According to SevenNet-0 (machine-learned potential), Hf₃ZrO₈ in P1 has a mean atomic volume of 11.8 Å3/atom. According to r2SCAN, SnBi in Pm3̄m has a mean atomic volume of 29.1 Å3/atom.